When 1T-TaS<sub>2</sub> (space group P-3m1) (+1.2% axial strain in the [11-20] direction) is calculated with r2SCAN+D3(BJ), the frequency of the lowest Γ-point optical mode (negative values denote imaginary frequencies) is 220.9 cm-1.
When Ca2SnO4 (space group Imma) is calculated with BLYP, the theoretical energy gap is 2.27 eV. Measurements on Ca2SnO4 (Pbam) find a band gap of 5.05 eV.
We ran rev-vdW-DF2 on Mo<sub>4</sub>Pt<sub>3</sub>Rh (space group Cmm2) and found that its near-Fermi-level density of states (DOS, window half-width ≈ 0.2 eV) is 0.602 states/eV per atom.
We ran TM on SmIr<sub>2</sub>Ge<sub>2</sub> (space group I4/mmm) (remark: doubtful: the cell isn't fully relaxed) and found that its near-Fermi-level density of states (DOS, window half-width ≈ 0.2 eV) is 1.357 states/eV per atom, its spin polarisation near the Fermi level is 74.07 % and its largest atomic spin magnetic moment is 5.307 Bohr magnetons.
When Rb<sub>2</sub>CrBr<sub>4</sub> (space group I4/mmm) is calculated with r2SCAN+rVV10 (remark: doubtful: it includes the strain energy of another functional's geometry), the formation energy per atom is -1.77 eV/atom.
We ran HISS on beta-WB (-1.2% axial strain in the [010] direction) and found that its frequency of the lowest Γ-point optical mode (negative values denote imaginary frequencies) is 173.0 cm-1.
We ran GGA-PBEsol on ZnInAlS<sub>4</sub> (space group I-4) (+3% (100) biaxial strain, out-of-plane dimension fixed) and found that its low-frequency dielectric constant is 9.1.
We ran PET-OMAD-S (machine-learned potential) on MgHfGa<sub>2</sub> (space group P4/mmm) and found that its elastic tensor component C<sub>44</sub> is 54.10 GPa, its Poisson's ratio ν<sub>H</sub> in the Hill approximation is 0.238, its polycrystalline P-wave velocity is 4.249 km/s, its shear sound speed (polycrystalline) is 2.492 km/s and its Debye temperature Θ<sub>D</sub> from the average sound velocity is 318.1 K.